monoclinic HgNO3 (space group P21)
functional: HSE06+D3
total magnetic moment per atom: 0.00 μ_B/atom

AuGeTe (space group Pmn21)
functional: r2SCAN+rVV10
total magnetic moment per atom: 0.00 μ_B/atom